pristine TiN(100), inhibitor layer of CF3COOH (bound by CF3COOH → C2O2F3* + ½ H2), in-plane cell area 1.78 nm², areal density of 0.6 molecules/nm²
functional: r2SCAN+rVV10
Φ: 3.44 eV

Cu (Fm-3m), free-standing 1.07 nm thick (100) film, 6 atomic layers
functional: PBEsol on rescaled r2SCAN geometries
remark: this method missed its lab check on elements' work functions
work function Φ: 4.63 eV

orthorhombic NiSi (No. 62), unsupported 3-nm-thick nanosheet with (010) faces, made, 18-atomic-layer-thick film
functional: RPBE on rescaled r2SCAN geometries
remark: this method missed its lab check on elements' work functions
work function Φ: 4.65 eV

orthorhombic TiSi₂ (No. 70), unsupported 0.41-nm-thick nanosheet with (010) faces, made, a < b < c, 6 atomic layers thick, both surfaces Si-terminated, cut 0.72 Å above the next Ti plane
functional: RPBE on rescaled r2SCAN geometries
remark: this method missed its lab check on elements' work functions; partly reconstructed from the ideal cut
work function Φ: 4.26 eV

hexagonal VSi₂ (No. 180), free-standing [21̄1̄0] nanowire (d = 0.65 nm), 12 atoms/cell, cell formula V₄Si₈
functional: DFT-r2SCAN
remark: this method missed its lab check on elements' work functions; partly reconstructed from the ideal cut; magnetic here, unlike the bulk, perhaps spuriously
work function Φ: 4.70 eV

Ir(111) surface carrying 23.6 adsorbed hydrogen atoms per nm², with no termination before adsorption, 0.76 nm² slab cell
functional: RPBE//r2SCAN+rVV10
remark: r2SCAN+rVV10 missed its lab check on level shifts
Φ: 4.53 eV
ΔΦ relative to the unmodified surface: -0.83 eV

epitaxial Au strained to the in-plane lattice of Ag(110), 2 atomic layers
functional: r2SCAN+rVV10
Φ: 4.96 eV
d_min between first-ML atoms and substrate Ag: 2.91 angstrom
Bader charge q per atom, first atomic layer: -0.12 e
top-layer spin magnetic moment per atom (Hirshfeld, absolute value): 0.00 Bohr magnetons
d-band center (εd) of the topmost layer relative to EF: -3.53 eV

cubic W (No. 229), free-standing [100] nanowire (d = 0.44 nm), 3 atoms per unit cell
functional: DFT-r2SCAN
remark: this method missed its lab check on elements' work functions; magnetic here, unlike the bulk, perhaps spuriously
work function Φ: 3.99 eV